* orthorhombic O$_{3}$PbZr, P-on-O substitution (site 5 of 5), 1 in 24: r2SCAN+rVV10 net spin moment of the cell 1 μB, largest spin moment on one atom 0.444 μB
* tetragonal AgInSe$_{2}$: GGA-PBEsol bulk modulus 54 GPa [observed: bulk modulus = 42 GPa (chalcopyrite)]
* Y6TaNbO14 [C2/m], neutral Y vacancy (site 3 of 3), 44-atom cell: r2SCAN+D3(BJ) net spin moment of the cell 3 μB, largest spin moment on one atom 0.819 μB
* RuSiY [P4/nmm, No. 129], (100) facet, 10.4 Å film: HISS work function 3.7 eV
* BaH$_{8}$Ni$_{2}$Sr$_{3}$ [Amm2, No. 38]: PET-OMat-S (machine-learned potential) energy of formation -0.4 eV per atom
* Al$_{3}$Ca$_{2}$Se$_{6}$ [C2/m, No. 12]: HSE06 hybrid DFT density of states within about 0.4 eV of the Fermi level 0.292 states/eV per atom, highest zone-centre vibration of the computed cell 350.9 cm⁻¹
* AlB2-type HfB2 [P6/mmm], Ni substituting for Hf, 1 in 8: r2SCAN meta-GGA lattice constant a 3.127 Å, lattice constant c 3.459 Å, mean distance from the doped site to its 12 nearest neighbours 2.516 Å, change in volume per atom -1.296 %
* GeSi$_{6}$Sn [P3m1, No. 156], neutral interstitial O atom, 32-atom cell, from the pure elements: HSE06 hybrid DFT (remark: doubtful: it includes the strain energy of another functional's geometry) defect formation energy -2.7 eV
* BrFSn [P2$_{1}$/m, No. 11], isolated sheet, 3 layers: HSEsol computed smallest direct gap 4.178 eV
* Au$_{2}$NiSc$_{3}$ [P$\bar{3}$m1, No. 164], (10$\bar{1}$0) facet, 12.1 Å film: mTASK density of states within about 0.2 eV of the Fermi level 0.600 states/eV per atom
* CSi [Cm, No. 8]: WC (remark: doubtful: it includes the strain energy of another functional's geometry) energy of formation 0.5 eV per atom [observed: CSi (β, F-43m): formation enthalpy = -65.27 kJ/mol (298.15 K)]
* Ta4W3Mo4 [C2/m], neutral Ta-on-Mo antisite (next to 3 Mo, 2 Ta and 3 W), 44-atom cell, from the pure elements: PET-OMat-S (machine-learned potential) defect formation energy -0.1 eV